Formula, Space group, System, Method, Remark, Result
ordered Cu2Te0.5Se2.5, I4/m, -, DFT-HSE06, doubtful: it includes the strain energy of another functional's geometry, formation enthalpy 0.0 eV/atom
Ga3BP4, I-42m, Fmm2 order, PET-OMAD-S (machine-learned potential), -, energy relative to the ordered P-4m2 structure -52.10 meV per atom
PdSe, P6_3/mmc, -, DFT-r2SCAN, -, bulk modulus 120 GPa
PtSn2Se6, P-3m1, -, rev-vdW-DF2, -, formation enthalpy -0.3 eV/atom
In2Ge2O5, P-3m1, -, evGW@r²SCAN, -, absorption edge at α = 10 μm⁻¹ 2.075 eV; reflectance at 589 nm 29.65 %; index of refraction at 589 nm 3.290; extinction coefficient k at 589 nm 0.550; index of refraction at 193 nm 1.638; extinction coefficient k at 193 nm 2.069
Mg3N2, R-3c, -, PET-OMat-S (machine-learned potential), -, average volume per atom 12 Å³ per atom
Al4CoIr5, P4/mmm, (001) in-plane biaxial strain of +1%, DFT (LDA), -, calculated VBM–CBM gap 0.0 eV
GaAlCdPtSc4, R3m, -, DFT-PBEsol, -, formation enthalpy -0.7 eV/atom
La4GeAsTe2, P2/m, (010) in-plane biaxial strain of +0.5%, PET-MAD-S 1.6 (machine-learned potential), -, average volume per atom 33 Å³ per atom
Ge3Si3N8, P-6, -, DFT-PBEsol, -, Hill-averaged shear modulus GH 97.80 GPa; isotropic Young's modulus in the Voigt–Reuss–Hill (VRH) scheme 254.0 GPa; elastic stiffness constant C11 343.3 GPa; elastic stiffness constant C12 168.1 GPa; elastic stiffness constant C13 100.7 GPa
NiCo2Mo3Si3, P3m1, -, DFT-PBEsol, without LO-TO splitting, maximum zone-center phonon frequency (no LO-TO splitting) 369 1/cm
BiTiO3, Pm-3m, -, WC, -, electronic density of states near the Fermi level (within about 0.2 eV) 0.485 states/eV per atom
V2Ti3, R-3m, -, MACE-MPA-0 (machine-learned potential), -, average volume per atom 15 Å³ per atom
ScYSe, P4/nmm, -, DFT (LDA), -, formation enthalpy -1.2 eV/atom
Cr3Co, Pm-3n, -0.8% uniaxial strain along [001], DFT-r2SCAN, -, calculated VBM–CBM gap 0.0 eV
Cu2NaKTeSe, P-3m1, [11-20]–[1-100] shear strain: +5.4%, DFT-r2SCAN, -, average nearest-neighbor distance 2.724 angstrom; shortest Te–neighbor distance in the first coordination shell 2.471 angstrom; maximum first-shell Te–neighbour separation r_max 2.486 angstrom